First-principles data

We ran DFT (r2SCAN) on In substituting for Hf near the a-HfO2/a-InGa3Zn2O8 interface (0.6 Å from interface 2 in a-HfO2, coordinated by 6 O) (remark: one site in one model; includes a wider rearrangement of the stack; involves a charge at which the stack's own anions bond to each other; not converged with the cell's size; the same calculation in HSE06 missed its lab check) and found that its (+1/-1) charge transition level above the a-InGa3Zn2O8 VBM is 0.64 eV. We ran DFT (r2SCAN) on Zn substituting for Al near the a-Al2O3/a-InGa3Zn2O8 interface (0.2 Å from interface 2 in a-Al2O3, coordinated by 4 O) (remark: one site in one model; the glass itself may hold the carrier; involves a charge at which the stack's own anions bond to each other; the same calculation in HSE06 missed its lab check) and found that its (+1/-1) charge transition level above the a-InGa3Zn2O8 VBM is 0.49 eV.